{"compound": "bare Cu(111)", "system": "surface Cu atom (bonded to 9 Cu, and to N of the adsorbate; 0.3 Å above the adsorbate-free surface's top heavy atom; one of 2 alike) beside intact adsorbed Zr(NEtMe)4, coverage 0.67 per nm²", "method": "r2SCAN on r2SCAN+rVV10 geometries", "Bader effective charge of copper in the ground state [e]": 0.07, "atoms-in-molecules (AIM) charge on Cu with the core vacancy present and its charge counted [e]": 0.56}